Simulation summary

The initial uptake of Hf(NO3)4 with no inhibitor on pristine Cu(111) against a methylated amorphous SiO<sub>2</sub> model of SiOCH bearing 2.8 Si-CH<sub>3</sub> and 1.4 OH groups per nm² (partial pressure of the precursor: 10 Pa) was studied in transition-state theory on optB88-vdW//r2SCAN+rVV10 (no better than guessing on published processes) (remark: r2SCAN+rVV10 missed its lab check on sticking probabilities; first steps on ideal surfaces, not a film's selectivity; one patch of a glass that a learned potential made; the slab may have a lower form; this approach missed its lab check on selectivity; uptake on Cu(111) may be too high; uptake on SiOCH may be too high), where its log10 of the ratio of the uptake rate on Cu(111) to that on SiOCH at 150 °C equals 0.0, its log10 of the ratio of the uptake rate on Cu(111) to that on SiOCH at 250 °C equals 0.5 and its log10 of the ratio of the uptake rate on Cu(111) to that on SiOCH at 350 °C equals 1.3.